With r²SCAN, we obtain for LiNi₂Sn in No. 221 a formation energy from the elements of 0.0 eV/atom.
With r²SCAN, we obtain for WCoSi in No. 40 a formation energy from the elements of -0.3 eV/atom.
Calculations on LuPb₂ in No. 63 with r²SCAN yield a formation energy from the elements of -0.3 eV/atom.
Calculations on MnP₄O₁₁ in No. 2 with r2SCAN+U yield a formation energy from the elements of -2.3 eV/atom.